Relaxed structures from a DFT study of these cases:
- methoxo(methyl)bis(methylcyclopentadienyl)hafnium adsorbed on amorphous HfO2 with 6.7 F per nm²
- the reaction F* + Hf(MeCp)2Me(OMe) → OMe* + Hf(MeCp)2MeF (Hf(MeCp)2Me(OMe) = methoxo(methyl)bis(methylcyclopentadienyl)hafnium) on amorphous HfO2 with 6.7 F per nm²
- the reaction Hf(MeCp)2Me(OMe) → Hf(MeCp)2(OMe)* + Me* (Hf(MeCp)2Me(OMe) = methoxo(methyl)bis(methylcyclopentadienyl)hafnium) on amorphous HfO2 with 6.7 F per nm²
- the reaction F* + Hf(MeCp)2Me(OMe) → Me* + Hf(MeCp)2F(OMe) (Hf(MeCp)2Me(OMe) = methoxo(methyl)bis(methylcyclopentadienyl)hafnium) on amorphous HfO2 with 6.7 F per nm²

They can include metastable forms and reference structures, such as a clean host or a free molecule. Learned potentials proposed many of the starting structures, and made any amorphous part.

A slab (C14F8H26Hf29O56), relaxed in r2SCAN+rVV10 with the first 49 atoms held:
133
Lattice="11.0452 0 0 -0.3012 10.8186 0 0 0 35" pbc="T T F"
H 3.936 6.808 6
O 4.146 7.474 6.655
H 0.503 1.544 7.021
H 2.618 3.776 7.006
O 1.034 0.885 7.479
O 1.971 3.436 7.627
H 6.892 8.544 7.691
O 1.544 9.102 7.87
O 9.528 8.735 8.066
Hf 3.057 7.979 8.209
H 4.377 10.627 8.22
O 2.018 6.307 8.3
O 4.565 9.685 8.312
O 6.901 8.256 8.61
Hf -0.088 9.996 8.558
O 10.165 4.413 8.75
Hf 2.333 1.742 8.914
O 4.261 1.958 8.916
Hf 1.026 4.792 8.981
H 6.879 6.044 8.958
O 9.872 0.572 9.287
O 6.962 5.309 9.578
O 7.57 2.533 9.751
Hf 8.725 8.243 9.782
O 1.72 0.124 9.932
Hf 5.617 9.168 10.042
O 1.548 3.061 10.13
Hf 8.717 4.309 10.109
O 3.958 7.954 10.117
Hf 5.618 2.347 10.356
O 9.403 6.454 10.39
O 10.53 9.066 10.431
O 5.564 0.263 10.567
Hf 8.797 1.012 10.78
O 7.66 9.826 10.836
O 0.983 5.385 10.872
O 5.046 4.194 10.951
O 6.887 7.56 10.973
O 9.74 2.813 11.216
Hf 6.206 5.764 11.69
O 1.466 8.172 11.661
Hf 0.732 10.249 11.7
Hf -0.152 6.857 11.828
Hf 0.517 3.438 11.92
O 7.726 4.499 11.956
O 4.279 2.08 12.061
O 6.846 1.814 12.203
Hf 3.387 7.977 12.179
O 5.192 9.052 12.168
O 9.94 0.187 12.265
O 0.973 1.498 12.353
O 4.181 6.145 12.363
Hf 5.202 0.323 12.648
O 10.294 5.041 12.607
O 2.754 10.168 12.565
Hf 4.032 3.958 12.806
O 9.399 8.115 12.807
Hf 7.371 8.729 12.77
O 2.043 4.108 13.191
O 6.853 6.843 13.407
Hf 7.386 3.186 13.616
O 6.683 10.464 13.6
O 5.772 4.393 13.651
O 0.406 9.885 13.721
O 0.405 6.848 13.931
Hf 10.719 1.056 13.989
O -0.054 3.142 14.25
O 2.973 8.086 14.244
O 8.793 1.781 14.354
O 4.364 0.188 14.49
O 3.793 2.764 14.542
Hf 10.294 5.127 14.59
Hf 10.108 8.599 14.743
Hf 2.209 10.106 14.721
O 8.31 4.736 14.759
O 7.882 8.65 14.909
O 1.522 1.179 15.02
O 6.426 1.961 15.068
Hf 1.908 3.301 15.118
Hf 7.808 0.284 15.317
Hf 7.49 6.618 15.267
O 9.532 10.493 15.324
O 3.3 5.169 15.413
Hf 1.899 6.853 15.405
O 9.494 6.808 15.628
F 5.461 7.108 15.791
Hf 4.611 1.592 15.897
O 0.836 5.015 15.853
O 0.939 8.599 15.872
F 5.766 10.814 16.508
F 3.007 10.811 16.628
H 8.829 2.843 16.733
Hf 4.631 5.497 16.799
F 2.847 2.621 16.869
F 5.154 3.499 16.881
F 6.762 5.484 16.886
F 3.151 7.047 17.082
H 10.965 1.433 17.251
O 8.358 0.945 17.433
H 6.658 8.714 17.411
H 8.381 8.2 17.486
C 8.355 2.373 17.599
H 7.335 2.755 17.676
H 10.756 9.394 17.689
H 4.553 9.376 18.004
H 1.431 1.236 18.105
C 7.528 8.575 18.059
C 0.364 1.406 18.249
H 8.915 2.655 18.494
H 5.58 1.268 18.628
H 0.239 2.378 18.727
F 4.321 5.379 18.68
C 10.437 9.771 18.65
H 7.268 7.805 18.794
C 10.828 0.301 19.058
C 4.612 9.227 19.08
Hf 8.043 10.513 19.098
H 4.877 8.189 19.283
C 6.05 0.723 19.431
H 3.605 9.387 19.477
H 9.783 7.935 19.727
C 9.951 9.002 19.735
C 5.564 10.172 19.729
C 10.335 0.373 20.386
C 6.93 1.294 20.382
H 7.241 2.328 20.421
C 9.709 9.871 20.813
C 6.367 9.899 20.871
H 10.286 1.268 20.989
C 7.293 0.277 21.289
H 6.454 8.933 21.348
H 9.342 9.587 21.787
H 7.946 0.394 22.138

A slab (C14F8H26Hf29O56), relaxed in r2SCAN+rVV10 with the first 49 atoms held:
133
Lattice="11.0452 0 0 -0.3012 10.8186 0 0 0 35" pbc="T T F"
H 3.936 6.808 6
O 4.146 7.474 6.655
H 0.503 1.544 7.021
H 2.618 3.776 7.006
O 1.034 0.885 7.479
O 1.971 3.436 7.627
H 6.892 8.544 7.691
O 1.544 9.102 7.87
O 9.528 8.735 8.066
Hf 3.057 7.979 8.209
H 4.377 10.627 8.22
O 2.018 6.307 8.3
O 4.565 9.685 8.312
O 6.901 8.256 8.61
Hf -0.088 9.996 8.558
O 10.165 4.413 8.75
Hf 2.333 1.742 8.914
O 4.261 1.958 8.916
Hf 1.026 4.792 8.981
H 6.879 6.044 8.958
O 9.872 0.572 9.287
O 6.962 5.309 9.578
O 7.57 2.533 9.751
Hf 8.725 8.243 9.782
O 1.72 0.124 9.932
Hf 5.617 9.168 10.042
O 1.548 3.061 10.13
Hf 8.717 4.309 10.109
O 3.958 7.954 10.117
Hf 5.618 2.347 10.356
O 9.403 6.454 10.39
O 10.53 9.066 10.431
O 5.564 0.263 10.567
Hf 8.797 1.012 10.78
O 7.66 9.826 10.836
O 0.983 5.385 10.872
O 5.046 4.194 10.951
O 6.887 7.56 10.973
O 9.74 2.813 11.216
Hf 6.206 5.764 11.69
O 1.466 8.172 11.661
Hf 0.732 10.249 11.7
Hf -0.152 6.857 11.828
Hf 0.517 3.438 11.92
O 7.726 4.499 11.956
O 4.279 2.08 12.061
O 6.846 1.814 12.203
Hf 3.387 7.977 12.179
O 5.192 9.052 12.168
O 9.953 0.182 12.253
O 0.981 1.499 12.358
O 4.18 6.146 12.363
O 10.292 5.04 12.606
O 2.763 10.175 12.572
Hf 5.194 0.32 12.651
Hf 4.033 3.955 12.812
O 9.404 8.117 12.809
Hf 7.374 8.731 12.765
O 2.043 4.103 13.194
O 6.854 6.844 13.398
Hf 7.387 3.181 13.609
O 6.686 10.465 13.588
O 5.773 4.393 13.651
O 0.415 9.889 13.725
O 0.41 6.844 13.927
Hf 10.717 1.06 13.982
O -0.051 3.141 14.249
O 2.966 8.098 14.247
O 8.791 1.777 14.325
O 4.376 0.196 14.506
O 3.788 2.753 14.551
Hf 10.295 5.12 14.588
Hf 10.115 8.607 14.749
Hf 2.22 10.108 14.73
O 8.307 4.734 14.76
O 7.885 8.652 14.908
O 1.504 1.183 15.051
O 6.432 1.947 15.072
Hf 1.914 3.294 15.122
Hf 7.811 0.272 15.309
Hf 7.502 6.621 15.251
O 9.536 10.501 15.318
O 3.297 5.212 15.383
Hf 1.886 6.859 15.4
O 9.5 6.804 15.611
F 5.483 7.17 15.779
Hf 4.631 1.593 15.921
O 0.835 5.009 15.86
O 0.929 8.605 15.879
F 5.834 10.762 16.524
F 3.021 10.807 16.633
F 5.173 3.615 16.7
H 9.597 2.81 16.812
H 7.847 3.112 16.781
Hf 4.623 5.563 16.766
F 2.861 2.629 16.887
F 6.778 5.591 16.932
F 3.142 7.078 17.082
H 0.499 0.683 17.217
O 8.406 1.186 17.324
C 8.647 2.598 17.313
H 9.034 8.635 17.347
H 7.281 8.853 17.595
H 6.238 2.068 17.942
H 0.224 3.277 18.146
C 8.268 8.904 18.074
C 0.263 0.473 18.251
H 8.694 2.994 18.333
H 0.02 9.077 18.296
H 4.757 1.285 18.608
F 4.285 5.313 18.633
H 8.288 8.122 18.841
C -0.132 10.003 18.825
C 5.697 1.795 18.851
Hf 8.901 0.105 19.018
H 5.598 9.706 19.084
C 0.286 2.913 19.17
C 0.061 1.438 19.269
H 5.437 2.73 19.348
H 1.294 3.147 19.524
C 6.539 0.91 19.704
C 6.207 10.323 19.728
H 10.628 3.484 19.78
C 10.622 10.159 20.2
C 10.849 0.731 20.469
C 7.5 1.331 20.665
C 7.089 9.869 20.742
H 7.742 2.356 20.909
H 10.479 9.363 20.917
H 7.27 8.838 21.007
C 7.985 0.176 21.337
H 10.674 1.19 21.43
H 8.69 0.163 22.152

A slab (C14F8H26Hf29O56), relaxed in r2SCAN+rVV10 with the first 49 atoms held:
133
Lattice="11.0452 0 0 -0.3012 10.8186 0 0 0 35" pbc="T T F"
H 3.936 6.808 6
O 4.146 7.474 6.655
H 0.503 1.544 7.021
H 2.618 3.776 7.006
O 1.034 0.885 7.479
O 1.971 3.436 7.627
H 6.892 8.544 7.691
O 1.544 9.102 7.87
O 9.528 8.735 8.066
Hf 3.057 7.979 8.209
H 4.377 10.627 8.22
O 2.018 6.307 8.3
O 4.565 9.685 8.312
O 6.901 8.256 8.61
Hf -0.088 9.996 8.558
O 10.165 4.413 8.75
Hf 2.333 1.742 8.914
O 4.261 1.958 8.916
Hf 1.026 4.792 8.981
H 6.879 6.044 8.958
O 9.872 0.572 9.287
O 6.962 5.309 9.578
O 7.57 2.533 9.751
Hf 8.725 8.243 9.782
O 1.72 0.124 9.932
Hf 5.617 9.168 10.042
O 1.548 3.061 10.13
Hf 8.717 4.309 10.109
O 3.958 7.954 10.117
Hf 5.618 2.347 10.356
O 9.403 6.454 10.39
O 10.53 9.066 10.431
O 5.564 0.263 10.567
Hf 8.797 1.012 10.78
O 7.66 9.826 10.836
O 0.983 5.385 10.872
O 5.046 4.194 10.951
O 6.887 7.56 10.973
O 9.74 2.813 11.216
Hf 6.206 5.764 11.69
O 1.466 8.172 11.661
Hf 0.732 10.249 11.7
Hf -0.152 6.857 11.828
Hf 0.517 3.438 11.92
O 7.726 4.499 11.956
O 4.279 2.08 12.061
O 6.846 1.814 12.203
Hf 3.387 7.977 12.179
O 5.192 9.052 12.168
O 9.941 0.184 12.271
O 0.97 1.495 12.354
O 4.174 6.143 12.355
Hf 5.149 0.319 12.648
O 10.304 5.041 12.61
O 2.768 10.197 12.58
Hf 7.387 8.71 12.748
Hf 4.038 3.967 12.813
O 9.399 8.111 12.827
O 2.051 4.098 13.198
O 6.831 6.846 13.391
O 6.694 10.463 13.521
Hf 7.389 3.176 13.609
O 5.782 4.396 13.64
O 0.406 9.889 13.731
O 0.402 6.856 13.939
Hf 10.731 1.057 14.001
O 2.987 8.099 14.23
O 8.795 1.769 14.344
O -0.043 3.141 14.258
O 4.438 0.126 14.554
O 3.806 2.754 14.556
Hf 10.309 5.134 14.595
O 8.329 4.734 14.712
Hf 10.126 8.6 14.782
Hf 2.217 10.1 14.757
O 7.849 8.663 14.924
O 1.534 1.173 15.022
O 6.41 1.922 15.018
Hf 1.917 3.299 15.137
Hf 7.785 0.222 15.192
Hf 7.466 6.577 15.231
O 3.364 5.224 15.405
Hf 1.947 6.832 15.394
O 9.512 10.506 15.365
O 9.465 6.81 15.631
O 0.867 5.019 15.842
Hf 4.624 1.613 15.916
F 5.517 7.126 15.901
O 0.964 8.606 15.864
F 3.351 0.005 16.646
F 6.452 0.146 16.752
F 6.761 5.341 16.754
F 2.834 2.583 16.86
F 5.152 3.466 16.933
Hf 4.626 5.483 16.926
F 3.125 7.085 17.077
H 6.541 7.834 18.14
H 4.301 8.81 18.171
F 3.431 4.862 18.417
O 5.227 6.361 18.773
H 6.949 4.336 18.917
H 7.282 6.479 19.031
C 6.402 7.126 18.966
H 1.661 7.724 19.009
H 3.51 10.125 18.998
H 6.22 2.751 19.142
C 4.154 9.256 19.153
H 5.113 9.611 19.53
C 6.689 3.586 19.662
H 1.184 4.85 19.748
C 2.234 7.703 19.924
H 6.332 7.708 19.886
H 7.624 3.225 20.099
H 2.173 3.437 20.079
C 3.488 8.332 20.115
C 1.916 4.434 20.448
Hf 3.8 5.744 20.424
C 5.799 4.111 20.739
H 4.195 2.589 20.826
C 1.835 7.118 21.15
C 4.646 3.479 21.238
H 0.908 6.602 21.33
H 1.421 4.315 21.416
H 6.838 5.962 21.428
C 3.907 8.039 21.432
C 6.018 5.268 21.536
H 4.823 8.387 21.889
C 2.868 7.311 22.083
C 4.171 4.209 22.359
C 5.043 5.296 22.558
H 3.302 3.966 22.949
H 2.859 6.986 23.111
H 4.973 6.037 23.338

A slab (C14F8H26Hf29O56), relaxed in r2SCAN+rVV10 with the first 49 atoms held:
133
Lattice="11.0452 0 0 -0.3012 10.8186 0 0 0 35" pbc="T T F"
H 3.936 6.808 6
O 4.146 7.474 6.655
H 0.503 1.544 7.021
H 2.618 3.776 7.006
O 1.034 0.885 7.479
O 1.971 3.436 7.627
H 6.892 8.544 7.691
O 1.544 9.102 7.87
O 9.528 8.735 8.066
Hf 3.057 7.979 8.209
H 4.377 10.627 8.22
O 2.018 6.307 8.3
O 4.565 9.685 8.312
O 6.901 8.256 8.61
Hf -0.088 9.996 8.558
O 10.165 4.413 8.75
Hf 2.333 1.742 8.914
O 4.261 1.958 8.916
Hf 1.026 4.792 8.981
H 6.879 6.044 8.958
O 9.872 0.572 9.287
O 6.962 5.309 9.578
O 7.57 2.533 9.751
Hf 8.725 8.243 9.782
O 1.72 0.124 9.932
Hf 5.617 9.168 10.042
O 1.548 3.061 10.13
Hf 8.717 4.309 10.109
O 3.958 7.954 10.117
Hf 5.618 2.347 10.356
O 9.403 6.454 10.39
O 10.53 9.066 10.431
O 5.564 0.263 10.567
Hf 8.797 1.012 10.78
O 7.66 9.826 10.836
O 0.983 5.385 10.872
O 5.046 4.194 10.951
O 6.887 7.56 10.973
O 9.74 2.813 11.216
Hf 6.206 5.764 11.69
O 1.466 8.172 11.661
Hf 0.732 10.249 11.7
Hf -0.152 6.857 11.828
Hf 0.517 3.438 11.92
O 7.726 4.499 11.956
O 4.279 2.08 12.061
O 6.846 1.814 12.203
Hf 3.387 7.977 12.179
O 5.192 9.052 12.168
O 9.957 0.187 12.247
O 0.986 1.501 12.354
O 4.181 6.147 12.365
O 10.292 5.045 12.609
O 2.773 10.179 12.566
Hf 5.183 0.316 12.652
Hf 4.031 3.956 12.811
O 9.396 8.115 12.804
Hf 7.371 8.729 12.76
O 2.044 4.111 13.189
O 6.849 6.847 13.389
Hf 7.381 3.174 13.622
O 6.695 10.46 13.585
O 5.773 4.393 13.652
O 0.422 9.889 13.716
O 0.395 6.852 13.93
Hf 10.721 1.068 13.975
O -0.049 3.15 14.238
O 2.953 8.105 14.246
O 8.799 1.796 14.352
O 4.374 0.213 14.512
O 3.785 2.775 14.556
Hf 10.289 5.117 14.591
Hf 10.119 8.59 14.735
Hf 2.217 10.119 14.729
O 8.3 4.733 14.756
O 7.884 8.634 14.935
O 1.502 1.193 15.046
O 6.448 1.94 15.129
Hf 1.91 3.306 15.12
Hf 7.496 6.609 15.238
O 9.525 10.485 15.249
Hf 7.815 0.255 15.306
O 3.281 5.249 15.383
Hf 1.87 6.872 15.404
O 9.492 6.8 15.632
F 5.475 7.19 15.741
Hf 4.619 1.611 15.937
O 0.83 5.019 15.856
O 0.91 8.616 15.88
F 5.874 10.634 16.453
F 5.19 3.707 16.625
F 2.999 10.789 16.624
Hf 4.611 5.616 16.756
F 2.859 2.659 16.885
H 8.92 3.183 16.978
F 6.783 5.681 16.975
F 3.127 7.115 17.092
H 10.005 10.339 17.391
O 8.502 0.566 17.524
H 8.1 8.649 17.506
H 10.475 1.268 17.576
H 6.027 2.04 17.668
H 9.139 4.75 17.746
C 9.889 0.397 17.875
H 10.407 3.536 17.886
C 9.326 3.68 17.865
H 4.937 0.638 18.195
C 5.505 1.52 18.486
C 8.281 8.362 18.546
H 5.473 9.175 18.474
F 4.335 5.35 18.637
H 8.018 7.305 18.65
H 9.348 8.456 18.746
H 10.001 0.261 18.958
H 4.879 2.255 18.988
H 6.62 3.972 18.995
C 8.695 3.187 19.128
Hf 7.495 0.904 19.335
C 6.074 9.441 19.332
C 7.452 9.18 19.477
C 7.368 3.429 19.553
H 10.361 2.13 20.157
C 9.328 2.447 20.159
C 5.621 10.136 20.482
C 7.869 9.778 20.698
H 4.611 10.47 20.657
C 7.189 2.86 20.837
H 8.868 9.738 21.108
C 8.408 2.259 21.217
C 6.722 10.333 21.334
H 6.276 2.881 21.414
H 8.617 1.759 22.15
H 7.002 0.005 22.293

A slab (C14F8H26Hf29O56), relaxed in r2SCAN+rVV10 with the first 49 atoms held:
133
Lattice="11.0452 0 0 -0.3012 10.8186 0 0 0 35" pbc="T T F"
H 3.936 6.808 6
O 4.146 7.474 6.655
H 0.503 1.544 7.021
H 2.618 3.776 7.006
O 1.034 0.885 7.479
O 1.971 3.436 7.627
H 6.892 8.544 7.691
O 1.544 9.102 7.87
O 9.528 8.735 8.066
Hf 3.057 7.979 8.209
H 4.377 10.627 8.22
O 2.018 6.307 8.3
O 4.565 9.685 8.312
O 6.901 8.256 8.61
Hf -0.088 9.996 8.558
O 10.165 4.413 8.75
Hf 2.333 1.742 8.914
O 4.261 1.958 8.916
Hf 1.026 4.792 8.981
H 6.879 6.044 8.958
O 9.872 0.572 9.287
O 6.962 5.309 9.578
O 7.57 2.533 9.751
Hf 8.725 8.243 9.782
O 1.72 0.124 9.932
Hf 5.617 9.168 10.042
O 1.548 3.061 10.13
Hf 8.717 4.309 10.109
O 3.958 7.954 10.117
Hf 5.618 2.347 10.356
O 9.403 6.454 10.39
O 10.53 9.066 10.431
O 5.564 0.263 10.567
Hf 8.797 1.012 10.78
O 7.66 9.826 10.836
O 0.983 5.385 10.872
O 5.046 4.194 10.951
O 6.887 7.56 10.973
O 9.74 2.813 11.216
Hf 6.206 5.764 11.69
O 1.466 8.172 11.661
Hf 0.732 10.249 11.7
Hf -0.152 6.857 11.828
Hf 0.517 3.438 11.92
O 7.726 4.499 11.956
O 4.279 2.08 12.061
O 6.846 1.814 12.203
Hf 3.387 7.977 12.179
O 5.192 9.052 12.168
O 9.947 0.188 12.258
O 0.98 1.498 12.358
O 4.178 6.145 12.362
O 10.292 5.039 12.603
O 2.754 10.169 12.571
Hf 5.21 0.325 12.652
Hf 4.03 3.958 12.806
O 9.399 8.115 12.813
Hf 7.373 8.728 12.776
O 2.042 4.11 13.194
O 6.848 6.839 13.398
Hf 7.381 3.189 13.607
O 6.691 10.462 13.613
O 5.768 4.402 13.652
O 0.403 9.881 13.726
O 0.41 6.845 13.928
Hf 10.718 1.056 13.987
O -0.048 3.138 14.247
O 2.973 8.087 14.247
O 8.792 1.797 14.339
O 4.376 0.179 14.497
O 3.785 2.758 14.539
Hf 10.301 5.119 14.584
Hf 2.215 10.096 14.72
O 8.314 4.717 14.757
Hf 10.103 8.596 14.76
O 7.878 8.621 14.918
O 1.508 1.172 15.04
O 6.412 1.964 15.043
Hf 1.907 3.293 15.12
Hf 7.495 6.597 15.248
Hf 7.811 0.323 15.324
O 9.514 10.499 15.308
O 3.305 5.179 15.415
Hf 1.893 6.854 15.406
O 9.495 6.783 15.606
O 0.843 5.015 15.849
F 5.49 7.139 15.82
Hf 4.604 1.586 15.902
O 0.932 8.595 15.88
F 6.103 0.07 16.587
F 3.018 10.786 16.621
H 8.312 3.123 16.756
F 5.142 3.527 16.84
Hf 4.63 5.52 16.799
F 2.856 2.588 16.869
F 6.775 5.516 16.914
F 3.156 7.063 17.084
H 0.57 0.155 17.24
H 10.788 2.826 17.324
O 8.444 1.135 17.353
H 9.459 8.696 17.398
H 7.676 8.768 17.458
C 8.04 2.491 17.604
H 6.963 2.561 17.751
C 8.597 8.847 18.051
H 5.334 9.086 18.105
C 0.332 0.25 18.289
H 1.151 3.159 18.338
C 0.111 2.826 18.354
H 8.533 2.882 18.497
F 4.287 5.348 18.67
H 8.591 8.009 18.756
H 5.89 0.907 18.899
H 10.584 3.565 18.916
Hf 8.968 0.035 19.045
C 0.034 1.462 18.953
H 0.182 8.977 19.018
H 6.156 7.858 19.098
C 5.605 8.8 19.121
C -0.019 10.015 19.231
C 6.537 0.445 19.627
H 4.675 8.614 19.666
C 6.386 9.872 19.805
C 10.793 1.145 20.304
C 10.663 10.562 20.479
C 7.357 1.123 20.565
H 7.432 2.194 20.689
C 7.324 9.694 20.86
H 10.539 1.859 21.074
H 7.668 8.739 21.231
C 8.011 0.142 21.346
H 10.539 10.016 21.402
H 8.698 0.331 22.154

A slab (C14F8H26Hf29O56), relaxed in r2SCAN+rVV10 with the first 49 atoms held:
133
Lattice="11.0452 0 0 -0.3012 10.8186 0 0 0 35" pbc="T T F"
H 3.936 6.808 6
O 4.146 7.474 6.655
H 0.503 1.544 7.021
H 2.618 3.776 7.006
O 1.034 0.885 7.479
O 1.971 3.436 7.627
H 6.892 8.544 7.691
O 1.544 9.102 7.87
O 9.528 8.735 8.066
Hf 3.057 7.979 8.209
H 4.377 10.627 8.22
O 2.018 6.307 8.3
O 4.565 9.685 8.312
O 6.901 8.256 8.61
Hf -0.088 9.996 8.558
O 10.165 4.413 8.75
Hf 2.333 1.742 8.914
O 4.261 1.958 8.916
Hf 1.026 4.792 8.981
H 6.879 6.044 8.958
O 9.872 0.572 9.287
O 6.962 5.309 9.578
O 7.57 2.533 9.751
Hf 8.725 8.243 9.782
O 1.72 0.124 9.932
Hf 5.617 9.168 10.042
O 1.548 3.061 10.13
Hf 8.717 4.309 10.109
O 3.958 7.954 10.117
Hf 5.618 2.347 10.356
O 9.403 6.454 10.39
O 10.53 9.066 10.431
O 5.564 0.263 10.567
Hf 8.797 1.012 10.78
O 7.66 9.826 10.836
O 0.983 5.385 10.872
O 5.046 4.194 10.951
O 6.887 7.56 10.973
O 9.74 2.813 11.216
Hf 6.206 5.764 11.69
O 1.466 8.172 11.661
Hf 0.732 10.249 11.7
Hf -0.152 6.857 11.828
Hf 0.517 3.438 11.92
O 7.726 4.499 11.956
O 4.279 2.08 12.061
O 6.846 1.814 12.203
Hf 3.387 7.977 12.179
O 5.192 9.052 12.168
O 9.964 0.18 12.243
O 0.986 1.501 12.358
O 4.18 6.145 12.361
O 10.296 5.041 12.611
O 2.762 10.178 12.577
Hf 5.192 0.325 12.655
Hf 4.035 3.958 12.815
O 9.397 8.117 12.823
Hf 7.377 8.719 12.772
O 2.046 4.101 13.188
O 6.856 6.838 13.394
Hf 7.388 3.192 13.601
O 6.696 10.456 13.596
O 5.773 4.408 13.656
O 0.41 9.882 13.726
O 0.406 6.848 13.935
Hf 10.726 1.053 13.976
O 2.976 8.085 14.243
O 8.795 1.785 14.285
O -0.049 3.137 14.253
O 4.401 0.156 14.52
O 3.792 2.74 14.547
Hf 10.305 5.123 14.596
Hf 2.219 10.1 14.734
O 8.319 4.719 14.759
Hf 10.111 8.594 14.766
O 1.51 1.171 15.042
O 6.411 1.953 15.01
O 7.871 8.619 14.951
Hf 1.912 3.29 15.116
Hf 7.488 6.589 15.248
Hf 7.793 0.327 15.278
O 9.507 10.499 15.298
O 3.316 5.163 15.385
Hf 1.904 6.855 15.408
O 9.491 6.794 15.629
O 0.855 5.012 15.848
F 5.475 7.106 15.793
Hf 4.621 1.586 15.921
O 0.946 8.601 15.873
F 3.32 0.004 16.631
F 6.172 0.114 16.627
H 9.38 1.652 16.755
F 5.195 3.491 16.838
Hf 4.628 5.479 16.786
F 2.841 2.634 16.881
F 6.769 5.52 16.914
F 3.164 7.033 17.073
H 9.13 4.185 17.268
H 0.644 0.51 17.41
H 7.751 1.964 17.488
C 8.682 1.4 17.553
H 8.521 0.322 17.664
H 9.49 9.395 17.67
C 9.389 4.203 18.317
H 0.564 4.282 18.323
C 0.503 0.552 18.482
F 4.215 5.257 18.633
C 9.721 9.276 18.73
H 10.335 8.376 18.825
C 10.682 4.238 18.873
H 1.788 2.261 19.067
C 10.454 10.471 19.249
H 7.375 4.111 19.272
H 8.787 9.1 19.269
C 1.113 1.472 19.357
C 8.449 4.171 19.378
Hf 9.714 1.989 19.511
C 10.539 4.212 20.286
C 10.875 0.04 20.599
O 8.255 1.38 20.621
C 9.156 4.2 20.601
C 0.675 1.176 20.673
H 6.607 0.203 20.905
H 0.302 4.246 21.002
C 7.573 0.426 21.369
H 7.835 10.305 21.446
H 10.084 10.383 21.436
H 0.971 1.689 21.575
H 7.63 3.633 21.987
C 8.55 4.217 21.965
H 8.307 5.24 22.265
H 7.385 0.795 22.383
H 9.233 3.809 22.711

A slab (C14F8H26Hf29O56), relaxed in r2SCAN+rVV10 with the first 49 atoms held:
133
Lattice="11.0452 0 0 -0.3012 10.8186 0 0 0 35" pbc="T T F"
H 3.936 6.808 6
O 4.146 7.474 6.655
H 0.503 1.544 7.021
H 2.618 3.776 7.006
O 1.034 0.885 7.479
O 1.971 3.436 7.627
H 6.892 8.544 7.691
O 1.544 9.102 7.87
O 9.528 8.735 8.066
Hf 3.057 7.979 8.209
H 4.377 10.627 8.22
O 2.018 6.307 8.3
O 4.565 9.685 8.312
O 6.901 8.256 8.61
Hf -0.088 9.996 8.558
O 10.165 4.413 8.75
Hf 2.333 1.742 8.914
O 4.261 1.958 8.916
Hf 1.026 4.792 8.981
H 6.879 6.044 8.958
O 9.872 0.572 9.287
O 6.962 5.309 9.578
O 7.57 2.533 9.751
Hf 8.725 8.243 9.782
O 1.72 0.124 9.932
Hf 5.617 9.168 10.042
O 1.548 3.061 10.13
Hf 8.717 4.309 10.109
O 3.958 7.954 10.117
Hf 5.618 2.347 10.356
O 9.403 6.454 10.39
O 10.53 9.066 10.431
O 5.564 0.263 10.567
Hf 8.797 1.012 10.78
O 7.66 9.826 10.836
O 0.983 5.385 10.872
O 5.046 4.194 10.951
O 6.887 7.56 10.973
O 9.74 2.813 11.216
Hf 6.206 5.764 11.69
O 1.466 8.172 11.661
Hf 0.732 10.249 11.7
Hf -0.152 6.857 11.828
Hf 0.517 3.438 11.92
O 7.726 4.499 11.956
O 4.279 2.08 12.061
O 6.846 1.814 12.203
Hf 3.387 7.977 12.179
O 5.192 9.052 12.168
O 9.964 0.179 12.242
O 0.984 1.501 12.356
O 4.178 6.145 12.359
O 10.294 5.042 12.61
O 2.766 10.181 12.579
Hf 5.202 0.323 12.653
Hf 4.032 3.96 12.808
O 9.394 8.114 12.817
Hf 7.375 8.725 12.771
O 2.045 4.105 13.196
O 6.847 6.844 13.393
Hf 7.392 3.186 13.603
O 6.698 10.457 13.6
O 5.768 4.403 13.657
O 0.411 9.879 13.72
O 0.4 6.85 13.932
Hf 10.719 1.058 13.98
O -0.04 3.143 14.25
O 2.98 8.086 14.24
O 8.803 1.808 14.267
O 4.411 0.154 14.527
O 3.786 2.75 14.54
Hf 10.297 5.116 14.595
Hf 2.216 10.105 14.722
O 8.31 4.727 14.756
Hf 10.11 8.591 14.755
O 7.879 8.616 14.949
O 1.516 1.171 15.036
O 6.416 1.939 15.04
Hf 1.9 3.29 15.127
Hf 7.488 6.59 15.241
Hf 7.812 0.323 15.294
O 9.52 10.492 15.292
O 3.308 5.173 15.397
Hf 1.897 6.859 15.397
O 9.491 6.792 15.639
O 0.85 5.024 15.843
F 5.473 7.127 15.79
Hf 4.623 1.603 15.894
O 0.948 8.604 15.863
F 3.008 10.812 16.628
F 5.187 3.528 16.812
Hf 4.618 5.509 16.786
H 5.363 9.689 16.764
F 2.873 2.61 16.872
F 6.763 5.548 16.926
C 5.964 10.573 16.999
F 8.675 1.401 17.062
F 3.16 7.063 17.07
H 0.292 10.611 17.316
H 6.804 10.22 17.619
H 5.687 0.312 17.762
H 8.924 9.517 17.776
H 9.287 5.171 18.068
H 6.973 3.282 18.16
H 0.716 4.82 18.288
C -0.221 10.573 18.264
O -0.038 2.91 18.4
C 9.554 9.994 18.513
F 4.21 5.282 18.637
H 2.285 1.332 18.774
H 1.875 3.58 18.785
Hf 9.602 1.663 18.867
C 0.838 3.908 18.874
C 7.517 3.066 19.067
C 8.964 5.214 19.11
H 8.132 5.92 19.162
C 0.584 0.26 19.483
C 8.526 3.88 19.62
C 1.937 0.849 19.685
H 6.658 1.11 19.729
H 9.785 5.615 19.702
H 2.646 0.054 19.931
C 7.36 1.915 19.885
H 0.636 4.137 19.925
C 9.239 10.179 19.87
H 8.331 9.868 20.364
C 10.629 0.06 20.467
H 1.949 1.574 20.501
C 9.026 3.206 20.766
C 8.283 2.013 20.947
H 9.815 3.567 21.411
H 10.713 0.338 21.508
H 8.406 1.305 21.75
